Simulation summary

crystal & space group & case & functional & work function [eV] \\
\hline
tetragonal La1 Rh1 Sc1 Si2(100) surface & I$\bar{4}$m2 & film thickness 4.2 Å & HSE06 & 2.60 \\
orthorhombic Ag2 Al1 Sc2(110) surface & Cmmm & film thickness 8.4 Å & PBEsol & 3.28 \\